Computed values

An ordered monolayer of the sulfonic acid C18H38O3S (R-SO3H → RSO3* + ½ H2, R = octadecyl) on pristine Au(111) (3.92 molecules per nm², 2 per cell) was studied in BEEF-vdW on rev-vdW-DF2 geometries (remark: not checked against measurements; without the herringbone reconstruction), where its ΔE_rxn per molecule (vs uncoated surface + gas, negative if favourable) equals -0.83 eV and its substrate work function before coating equals 5.39 eV.